V4Pt in C2/m by r2SCAN+rVV10 => formation energy -0.30 eV per atom
LaIn in Imma by PET-MAD-S 1.6 (machine-learned potential) => formation energy -0.58 eV per atom
CsSnSb in R3m by SCAN (remark: doubtful: it includes the strain energy of another functional's geometry) => formation energy -0.38 eV per atom
KNa2CaH5 in Immm by PET-OMat-S (machine-learned potential) => formation energy -0.25 eV per atom